Simulation summary

formula  space group  method  result
orthorhombic SrMg2In  Cmcm  r2SCAN  unscreened Drude plasma energy 3.57 eV; minimum unscreened plasma energy over polarizations 3.11 eV; lowest-energy plasmon 10.59 eV; plasmonic quality factor −ε1/ε2 at 633 nm 0.32; solar absorptance αs (opaque) 37 %; daylight transmittance of a 10 nm film 30 %
rhombohedral Ni2Zn3  R-3m  r2SCAN  unscreened Drude plasma energy 5.55 eV; minimum unscreened plasma energy over polarizations 4.42 eV; lowest-energy plasmon 13.65 eV; plasmonic quality factor −ε1/ε2 at 633 nm 0.30; solar absorptance αs (opaque) 39 %; daylight transmittance of a 10 nm film 34 %
tetragonal Ca2NiCoO6  I4/m  r²SCAN+U  unscreened Drude plasma energy 2.49 eV; minimum unscreened plasma energy over polarizations 1.75 eV; lowest-energy plasmon 3.74 eV; photon-energy span of the clear window above the plasmon 0.00 eV; solar absorptance αs (opaque) 54 %; daylight transmittance of a 10 nm film 37 %
orthorhombic Ag3Sb  Pmmn  r2SCAN  unscreened Drude plasma energy 3.36 eV; minimum unscreened plasma energy over polarizations 3.05 eV; lowest-energy plasmon 10.83 eV; solar absorptance αs (opaque) 39 %; daylight transmittance of a 10 nm film 16 %; width of the photon-energy range with hyperbolic dispersion 0.00 eV
tetragonal Ni6GeAs  P4/mmm  r2SCAN  unscreened Drude plasma energy 2.94 eV; minimum unscreened plasma energy over polarizations 2.68 eV; lowest-energy plasmon 18.62 eV; plasmonic quality factor −ε1/ε2 at 633 nm 0.58; solar absorptance αs (opaque) 36 %; daylight transmittance of a 10 nm film 21 %
Ti6SiTe2  P-62m  r2SCAN  unscreened Drude plasma energy 1.43 eV; minimum unscreened plasma energy over polarizations 1.23 eV; lowest-energy plasmon 18.54 eV; plasmonic quality factor −ε1/ε2 at 633 nm 0.15; solar absorptance αs (opaque) 43 %; daylight transmittance of a 10 nm film 24 %
YPdPt2Ga2  P-3m1  r2SCAN  unscreened Drude plasma energy 5.87 eV; minimum unscreened plasma energy over polarizations 4.33 eV; lowest-energy plasmon 13.81 eV; plasmonic quality factor −ε1/ε2 at 633 nm 0.45; solar absorptance αs (opaque) 34 %; daylight transmittance of a 10 nm film 32 %
tetragonal W2Rh3Zn  P4/mmm  r2SCAN  unscreened Drude plasma energy 6.29 eV; minimum unscreened plasma energy over polarizations 5.52 eV; lowest-energy plasmon 13.86 eV; solar absorptance αs (opaque) 36 %; daylight transmittance of a 10 nm film 13 %; width of the photon-energy range with hyperbolic dispersion 0.00 eV
Ti4SnC2Sb  P-6m2  r2SCAN  unscreened Drude plasma energy 4.42 eV; minimum unscreened plasma energy over polarizations 2.53 eV; lowest-energy plasmon 16.48 eV; solar absorptance αs (opaque) 44 %; daylight transmittance of a 10 nm film 29 %; width of the photon-energy range with hyperbolic dispersion 0.00 eV
tetragonal Cr2AlSi3  P4mm  r2SCAN  unscreened Drude plasma energy 2.72 eV; minimum unscreened plasma energy over polarizations 2.10 eV; lowest-energy plasmon 21.14 eV; solar absorptance αs (opaque) 56 %; daylight transmittance of a 10 nm film 25 %; width of the photon-energy range with hyperbolic dispersion 0.00 eV
rhombohedral Y8NSe3S3  R-3m  r2SCAN  unscreened Drude plasma energy 2.41 eV; minimum unscreened plasma energy over polarizations 1.64 eV; lowest-energy plasmon 12.96 eV; plasmonic quality factor −ε1/ε2 at 633 nm 0.55; solar absorptance αs (opaque) 45 %; daylight transmittance of a 10 nm film 48 %
tetragonal Rh2CrGe  I4/mmm  r2SCAN  unscreened Drude plasma energy 2.57 eV; minimum unscreened plasma energy over polarizations 2.13 eV; lowest-energy plasmon 14.90 eV; solar absorptance αs (opaque) 41 %; daylight transmittance of a 10 nm film 10 %; width of the photon-energy range with hyperbolic dispersion 0.00 eV
Nb3Ru5B2  P4/mbm  r2SCAN  unscreened Drude plasma energy 2.72 eV; minimum unscreened plasma energy over polarizations 1.24 eV; interband absorption onset energy 0.38 eV; solar absorptance αs (opaque) 43 %; daylight transmittance of a 10 nm film 11 %; width of the photon-energy range with hyperbolic dispersion 0.30 eV
monoclinic Zr3PdGa3  C2/m  r2SCAN  unscreened Drude plasma energy 2.75 eV; minimum unscreened plasma energy over polarizations 2.38 eV; lowest-energy plasmon 15.68 eV; plasmonic quality factor −ε1/ε2 at 633 nm 0.00; solar absorptance αs (opaque) 46 %; daylight transmittance of a 10 nm film 31 %
rhombohedral Hf8Zr3  R-3m  r2SCAN  unscreened Drude plasma energy 5.65 eV; minimum unscreened plasma energy over polarizations 5.28 eV; lowest-energy plasmon 9.31 eV; plasmonic quality factor −ε1/ε2 at 633 nm 0.40; solar absorptance αs (opaque) 39 %; daylight transmittance of a 10 nm film 32 %
NbCoRuZn  F-43m  r2SCAN  unscreened Drude plasma energy 2.64 eV; lowest-energy plasmon 15.79 eV; solar absorptance αs (opaque) 43 %; daylight transmittance of a 10 nm film 15 %; mean interband ε″ (800–2500 nm) 36